crystal & symmetry & functional & ΔE_f [eV per atom] \\
\hline
barium magnesium zinc arsenide (Ba2MgZn3As4) & P42/mcm, no. 132 & r2SCAN+rVV10 & -0.90 \\
lutetium indium aluminum oxide (Lu8InAl7O24) & P-1, no. 2 & PBE0 & -3.32 \\
cesium indium gallium oxide (Cs2InGaO4) & I-4, no. 82 & HSE & -1.65 \\
AlZn24Cd7PTe31 & Cm, no. 8 & HSEsol & -0.56 \\
cesium gallium aluminum telluride (Cs2GaAlTe4) & C2, no. 5 & HSEsol & -0.90 \\
vanadium molybdenum oxide (V2Mo2O11) & P21/c, no. 14 & r²SCAN & -2.24 \\
KSnCl3 & P212121 & r2SCAN+rVV10 & -1.67 \\
barium zinc oxide & Cmcm, no. 63 & HSE & -2.09 \\
Ta3Hg intermetallic & P4/nmm, no. 129 & r²SCAN & 0.13 \\
hafnium nickel antimonide (Hf3Ni3Sb4) & I-43d, no. 220 & r²SCAN & -0.60 \\
GaIn3Zn4As4Te4 & P1, no. 1 & r2SCAN+rVV10 & -0.42 \\
Ir6Ru4Sb11Te9 & P1, no. 1 & r2SCAN+rVV10 & -0.42 \\